Calculated properties

- CaPdBi (F-43m), (110) surface, 4.7 Å film: DFT-r2SCAN surface energy σ 0.7 J/m²
- tetragonal Sc<sub>4</sub>RhGa<sub>3</sub> (No. 123), (110) surface plane, 11.6 Å film: PET-OMAD-S (machine-learned potential) surface energy σ 1.3 J/m²
- tetragonal SrPd<sub>2</sub>Si<sub>2</sub> (No. 139), (100) surface plane, 8.5 Å film: r2SCAN+SOC (remark: doubtful: it includes the strain energy of another functional's geometry) surface energy σ 1.1 J/m²
- hexagonal LaRhGa (No. 194), (11-20) surface plane, 6.5 Å film: SOGGA (remark: doubtful: it includes the strain energy of another functional's geometry) surface energy σ 1.4 J/m²
- BaPtAl2 (R3m), (11-20) surface, 10.9 Å film: optB88-vdW (remark: doubtful: it includes the strain energy of another functional's geometry) surface energy σ 0.9 J/m²
- orthorhombic Ag<sub>2</sub>SnTe<sub>3</sub> (No. 36), (100) surface plane, 20.2 Å film: r2SCAN+D3(BJ) surface energy σ 0.3 J/m²
- hexagonal Sc<sub>8</sub>Te (No. 189), (10-10) surface plane, 21.7 Å film: PET-OMat-S (machine-learned potential) surface energy σ 1.2 J/m²
- monoclinic YSc<sub>2</sub>Te<sub>4</sub> (No. 12), (001) surface plane, 12.8 Å film: DFT-r2SCAN surface energy σ 0.9 J/m²
- monoclinic MoRuNi (No. 11), (010) surface plane, 10.6 Å film: DFT-PBEsol surface energy σ 2.8 J/m²
- monoclinic Pb<sub>3</sub>CdSeTe<sub>3</sub> (No. 8), (010) surface plane, 11.0 Å film: DFT-PBEsol surface energy σ 0.4 J/m²
- tetragonal Zr<sub>4</sub>TiIn<sub>5</sub> (No. 123), (110) surface plane, 4.4 Å film: DFT-r2SCAN surface energy σ 1.4 J/m²
- tetragonal MgLaSn (No. 129), (100) surface plane, 18.4 Å film: DFT-PBEsol surface energy σ 1.0 J/m²